Simulation summary

CrMoAs<sub>2</sub> (space group Pmc2<sub>1</sub>)
functional: LDA
density of states N(E) averaged over approximately E<sub>F</sub> ± 0.2 eV: 0.887 states/eV per atom

Cr<sub>3</sub>Ni<sub>5</sub> (space group Cmmm), neutral Cr vacancy (next to 4 Cr and 8 Ni), 32-atom supercell
functional: r2SCAN+rVV10
remark: doubtful
density of states N(E) averaged over approximately E<sub>F</sub> ± 0.4 eV: 1.072 states/eV per atom
DOS spin polarization near E<sub>F</sub>: 36.97 %
total spin moment per cell: 22.53 μB
largest atomic spin magnetic moment: 2.837 μB

Pd5ZnSe (space group P4/mmm)
functional: rev-vdW-DF2
density of states N(E) averaged over approximately E<sub>F</sub> ± 0.4 eV: 0.337 states/eV per atom

Ba<sub>2</sub>PbB<sub>6</sub>O<sub>12</sub> (space group R-3), Sr dopant on a Ba site, site fraction 1/4
functional: HISS
calculated largest E<sub>g</sub> near the Fermi energy: 5.880 eV
calculated HOMO-LUMO energy gap ΔE<sub>HL</sub>: 5.880 eV

HfTi<sub>2</sub>SiC<sub>4</sub> (space group P3m1)
functional: HISS
calculated largest E<sub>g</sub> near the Fermi energy: 1.713 eV
calculated HOMO-LUMO energy gap ΔE<sub>HL</sub>: 1.713 eV

Gd<sub>2</sub>NCl<sub>3</sub> (space group Pbcn), neutral N vacancy, 24-atom supercell
functional: PBEsol
calculated largest E<sub>g</sub> near the Fermi energy: 1.411 eV
calculated HOMO-LUMO energy gap ΔE<sub>HL</sub>: 0.000 eV

Pb<sub>3</sub>CdSn<sub>2</sub>Se<sub>6</sub> (space group P1), neutral Cd-on-Pb antisite (site 3 of 3), 24-atom supercell
functional: PBEsol
calculated HOMO-LUMO energy gap ΔE<sub>HL</sub>: 0.191 eV

LaAu<sub>2</sub>AgAl<sub>2</sub> (space group P-3m1), (10-10) surface plane, 11.5-Å-thick slab
functional: LDA
work function Φ: 4.53 eV

MgScRhPt (space group F-43m), (110) surface, 8.9 Å film
functional: r2SCAN+SOC
remark: doubtful: it includes the strain energy of another functional's geometry
surface energy γ: 1.59 J m-2

AgCu<sub>2</sub>Al<sub>3</sub>In (space group Amm2)
functional: PET-OMat-S (machine-learned potential)
highest zone-center phonon frequency of the computed cell: 278.0 cm-1

Ge<sub>7</sub>SSe<sub>5</sub>Te (space group Cm)
functional: PBEsol
cell length a: 6.814 Å
b lattice parameter: 3.934 Å
cell parameter along the c axis: 23.22 Å

Y<sub>6</sub>In<sub>2</sub>CO (space group Fm-3m), B dopant on an O site, site fraction 1/4
functional: MACE-MPA-0 (machine-learned potential)
substitution energy: 6.41 eV